r2SCAN+rVV10 predicts that ordered In$_{0.75}$Al$_{0.25}$Bi in #215 has a net magnetization of 0.0 μB/atom.
Boltzmann equation in PET-MAD, on a structure that the potential relaxed and DFT didn't predicts that MgAl$_2$SiN$_4$ in #31 (temperature: 300) has an off-diagonal share of the lattice thermal conductivity at room temperature in an MLIP-based BTE calculation of 0.29 %, a fraction of the scattering of heat-carrying phonons arising from four-phonon (4ph) processes at room temperature in a Boltzmann transport calculation with a machine learning interatomic potential (MLIP) of 2.0 %, a Λ$_{50}$ at room temperature (phonon BTE, MLIP) of 224.5 nm, a κ$_L$ along a at room temperature (MLIP, BTE) of 89.40 W/mK, a phononic thermal conductivity κ$_{ph}$ parallel to the crystallographic b axis at room temperature from the BTE with a machine learning potential (MLP) of 91.91 W/mK and a lattice thermal conductivity along the c axis at room temperature (BTE, MLIP) of 94.09 W/mK.
r2SCAN predicts that the (10$\bar{1}$2) face of ordered Hf$_{0.125}$Zr$_{0.875}$ in #187 has a specific surface energy of 1.9 J/m².
r2SCAN+rVV10, harmonic predicts that Ag2TeS3 in Cc has a one-dimensional root-mean-square displacement of silver at 298 K from dispersion-corrected r2SCAN of 0.1949 Å.
r2SCAN+rVV10 predicts that the cadmium niobium oxide Cd$_3$Nb$_6$O$_{11}$ in #164 has a net magnetization of 0.0 μB/atom.
r2SCAN gives the lanthanum titanium tantalum oxide LaTiTaO$_6$ in #33 a cell volume per atom of 13 Å³ per atom.
HSE06 predicts that ordered BeGe$_{0.5}$Si$_{0.5}$P$_2$ in #82 has a calculated bandgap energy of 1.6 eV.
Boltzmann equation in PET-OMat, on a structure that the potential relaxed and DFT didn't gives defect chalcopyrite cobalt thiogallate (temperature: 300, grain: 50) an average fractional linewidth Γ/ω at room temperature from the phonon BTE with an ML potential of 0.80 %, an off-diagonal share of the lattice thermal conductivity at room temperature in an MLIP-based BTE calculation of 0.56 %, a fraction of the scattering of heat-carrying phonons arising from four-phonon (4ph) processes at room temperature in a Boltzmann transport calculation with a machine learning interatomic potential (MLIP) of 6.5 % and a Λ$_{50}$ at room temperature (phonon BTE, MLIP) of 132.1 nm.